Task: estimate the rev-vdW-DF2//r2SCAN+rVV10 result for the removal of one surface atom as NH3(g) on GaN(0001) with F:Ga(top) = 3:4 after 5.7 HF per nm² have adsorbed (in-plane supercell area: 1.05 nm2) (remark: not checked against measurements; a rebuilt layer, which a real surface needn't reach; an upper bound; the polar slab has an unscreened field).
Answer: lowest removal energy found among the sites, with any ligands supplied by the surface 0.94 eV

Q: What does rev-vdW-DF2//r2SCAN+rVV10 give for the removal of one surface atom as RhCl3(g) on Cl adsorbed on clean Rh(111), coverage 16.1 nm⁻² (in-plane supercell area: 0.75 nm2) (remark: not checked against measurements; a rebuilt layer, which a real surface needn't reach; an upper bound; r2SCAN+rVV10's magnetism here may be an artefact)?
A: The lowest removal energy found among the sites, with any ligands supplied by the surface is 2.97 eV.

Q: What does RPBE//r2SCAN+rVV10 give for the removal of one surface atom as SiCl2(g) on Si(111), with one OH on each top Si atom, after replacing 2.6 OH per nm² by Cl (1.15 nm² cell) (remark: not checked against measurements; an upper bound)?
A: The lowest removal energy found among the sites, with any ligands supplied by the surface is 4.26 eV.

Q: What does r2SCAN+rVV10 give for the removal of one surface atom as SrF2(g) on tetragonal SrTiO<sub>3</sub>(001) with TiO<sub>2</sub> termination, initially bare, after uptake of 7.4 HF/nm² (in-plane supercell area: 1.21 nm2) (remark: not checked against measurements; a rebuilt layer, which a real surface needn't reach; an upper bound)?
A: The lowest removal energy found among the sites, with any ligands supplied by the surface is 5.58 eV.

Task: estimate the HSE06//r2SCAN+rVV10 result for the removal of one surface atom as GeCl2(g) on (2×1)-reconstructed Ge(100) with one H on every dimer atom after H→Cl exchange of 6.3 per nm² (in-plane supercell area: 1.28 nm2) (remark: not checked against measurements; an upper bound).
Answer: lowest removal energy found among the sites, with any ligands supplied by the surface 3.20 eV